Computed values

When Al on Si's site next to N on O's site in alpha-quartz SiO2 [P3221] (charge 0, spin 1, about C1 symmetry, nucleus: O with 1 Si at 1.58 Å and 1 Al at 1.70 Å, 2.78 Å from the atom with the most spin) is calculated with PBEsol on HSE06 geometries, the ¹⁷O Fermi contact term is -3.62 MHz, the ¹⁷O dipolar hyperfine coupling T (A∥ = a_iso + 2T) is -3.31 MHz, the ¹⁷O NQCC is -3.07 MHz and the atomic spin population (Voronoi partitioning) is 0.042 electrons.